LaTe₂I₂, ultrathin sheet by DFT-r2SCAN → conduction band minimum below the vacuum level 4.61 eV